Formula & Symmetry & System & Method & Width of Eu²⁺'s emission band at 300 K [meV] \\
\hline
high-temperature barium metasilicate & - & - & a calculation of Eu²⁺'s light (r2SCAN+U ΔSCF and a learned potential's force constants) & 472 \\
BaCaSiSeS$_{3}$ & Pnma & - & a calculation of Eu²⁺'s light (r2SCAN+U ΔSCF and a learned potential's force constants) & 252 \\
CsBaI3 & Cmcm & - & a calculation of Eu²⁺'s light (r2SCAN+U ΔSCF and a learned potential's force constants) & 155 \\
Rb$_{6}$Ba$_{3}$P$_{4}$S$_{16}$ & P$\bar{4}$2m & site: Ba1 & a calculation of Eu²⁺'s light (r2SCAN+U ΔSCF and a learned potential's force constants) & 324 \\